Simulation summary

| Compound | System | Theory | Remark | Result |
|---|---|---|---|---|
| interstitial H near the interface of amorphous Al2O3 on amorphous InGaZn4O7 | 1.2 Å into the amorphous InGaZn4O7 from interface 1, bonded to 1 O at charge +1, bonded to 1 In at charge -1 | HSE | one site in one model; one charge is only metastable; the glass itself may hold the carrier; its depth differs with its charge; this method missed its lab check | transition level above valence band of amorphous InGaZn4O7 (+1/-1) 3.42 eV; transition level below conduction band of amorphous InGaZn4O7 (+1/-1) -0.94 eV; transition level above valence band of amorphous Al2O3 (+1/-1) 3.23 eV; transition level below conduction band of amorphous Al2O3 (+1/-1) 2.20 eV |
| interstitial O near the a-HfO2/a-InGaZn4O7 interface | 3.3 Å into the amorphous InGaZn4O7 from interface 1, bonded to 1 O + 2 Zn at charge 0, bonded to 1 Hf + 3 Zn at charge -2 | TASK | one site in one model; a metastable level in HSE06; the glass itself may hold the carrier; includes a wider rearrangement of the stack; the defect moves or rebonds away from this site; its depth differs with its charge; the same calculation in HSE06 missed its lab check | transition level above valence band of amorphous InGaZn4O7 (0/-1) 0.66 eV |